DFT results

| compound | method | remark | electron Schottky barrier [eV] | hole Schottky barrier [eV] |
|---|---|---|---|---|
| Pmmn Cu3Al(021) on P63/m Si3N4(10-10) | r2SCAN+rVV10 with HSE06 band edges | this method failed a lab check: a barrier's change between two metals on one substrate | 3.63 | 2.16 |
| hexagonal tungsten disulfide (0001) covered by cubic ScPt(111) | r2SCAN+rVV10 with HSE06 band edges | this method failed a lab check: a barrier's change between two metals on one substrate | 0.459 | 1.05 |